At the PBEsol level, barium niobium oxide (BaNb₂O₆) in No. 12 (remark: doubtful) shows a directionally averaged hole effective mass (harmonic mean) of 1.318 mₑ.
According to HSE06, the Mg-Rh-Ir compound Mg₃Rh₂Ir in No. 65 has a calculated E_gap of 0.00 eV.
According to PET-MAD-S 1.6 (machine-learned potential), InGaAl3P5 in R3m has a lowest zone-centre optic mode frequency (negative when imaginary) of 51.20 cm-1.
According to PBEsol, strontium hafnium selenide (Sr₂HfSe₄) in No. 139 (remark: without LO-TO splitting) has a highest Γ-point phonon frequency of 260 cm-1.
According to WC, the V-Fe compound VFe₃ in No. 221 (remark: doubtful; without LO-TO splitting) has a highest Γ-point phonon frequency of 341 cm-1.
At the PET-OMAD-S (machine-learned potential) level, silver copper antimonide (AgCuSb) in No. 216 (ε_biax = -4.5% in the (001) plane) (remark: without LO-TO splitting) shows a highest Γ-point phonon frequency of 205 cm-1.
According to HSE06, Sn3AsO4F3 in R3 (remark: doubtful: it includes the strain energy of another functional's geometry) has an enthalpy of formation of -1.70 eV atom⁻¹.
At the PBEsol level, calcium lithium antimonide (CaLiSb) in No. 139 shows a mean atomic volume of 25.4 A^3/atom.
According to PBEsol, ordered Cd₀.₈Zn₀.₂Te in No. 160 has a Θ_D (elastic) of 169.1 K.
At the rev-vdW-DF2 level, As₂SSe₂ in No. 166 shows an elastic constant C13 of 20.62 GPa, an elastic constant C33 of 39.72 GPa, an elastic constant C44 of 19.15 GPa and a Poisson's ratio (Voigt–Reuss–Hill average) of 0.228.
At the LDA level, rubidium cadmium fluoride (Rb₂CdF₄) in No. 139 shows a directionally averaged hole effective mass (harmonic mean) of 0.937 mₑ, a G_Hill of 18.59 GPa, a VRH Young's modulus of 50.06 GPa, an elastic constant C11 of 106.8 GPa and an elastic constant C12 of 19.78 GPa.
According to HISS, the Mg-Ru-Ga compound MgRuGa in No. 47 has a lowest zone-centre optic mode frequency (negative when imaginary) of 156.4 cm-1.
At the r2SCAN level, Co2Al2Ge in P-3m1 shows an a of 3.944 Å, a unit cell dimension c of 4.907 Å, a theoretical density of 6.140 g/cm³ and a mean NN distance of 2.409 Å.
At the PET-OMAD-S (machine-learned potential) level, beryllium cadmium zinc telluride (BeCd₂ZnTe₄) in No. 160 (remark: without LO-TO splitting) shows a highest Γ-point phonon frequency of 465 cm-1.
According to PET-MAD-S 1.6 (machine-learned potential), TiReSn2S8 in C2/m has a mean atomic volume of 22.1 A^3/atom.
At the HSE06 level, AlVO4 in C2/m shows a calculated E_gap of 3.87 eV.
According to PET-MAD-S 1.6+D3(BJ) (machine-learned potential), GaAlTe₂Se in No. 9 has a mean atomic volume of 29.4 A^3/atom.
According to RS-DDH, K2HfTeO6 in Fm-3m has a calculated E_g (direct) of 5.163 eV.
According to PBEsol, the Ca-Y-Zn compound CaYZn₄ in No. 71 has a lowest zone-centre optic mode frequency (negative when imaginary) of -48.31 cm-1.
At the r2SCAN level, iridium antimonide (IrSb) in No. 194 (under uniaxial strain of +2.4% in the [1-100] direction) shows a calculated E_gap of 0.00 eV.
At the r2SCAN level, AgGa₂SbSe₂ in No. 119 shows an average κ_L at 300 K of 1.955 W m⁻¹ K⁻¹, a phonon thermal conductivity κ_ph in the plane normal to c at 300 K of 2.444 W m⁻¹ K⁻¹ and an isotropic average of the lattice thermal conductivity tensor at 300 K in the absence of isotopic disorder of 1.973 W m⁻¹ K⁻¹.
According to SevenNet-0 (machine-learned potential), ordered PbSe₀.₈Te₀.₂ in No. 166 (ε_biax = +1% in the (0001) plane) has a lowest zone-centre optic mode frequency (negative when imaginary) of 24.22 cm-1.
At the PBEsol level, lanthanum nickel zinc carbide (La₂NiZnC) in No. 123 shows a mean atomic volume of 20.4 A^3/atom.
According to r2SCAN, InP in P63/mmc (at 2 GPa) has an a of 3.824 Å, a unit cell dimension c of 6.504 Å, a theoretical density of 5.878 g/cm³, a mean NN distance of 2.742 Å and a mean distance between the indium site and the 6 closest atoms of 2.742 Å. When InP (F-43m) at ambient pressure is measured, the density is 4.79 g/cm³ (theoretical density).